Simulation summary

According to DFT-r2SCAN, Ca2ZnHfS5 in Cmc21 (at T = 300 K) has a median group velocity of heat-carrying phonons along the direction of highest thermal conductivity of 1.8 km s⁻¹ and a median τ of heat-carrying phonons along the κ_max direction of 4.0 ps. According to r2SCAN+rVV10, Mg2P2Se6 in R-3 (at T = 600 K) has a κ-weighted median phonon group velocity for transport along the least conductive direction of 1.5 km s⁻¹ and a median τph (heat carriers, lowest-κ direction) of 23 ps.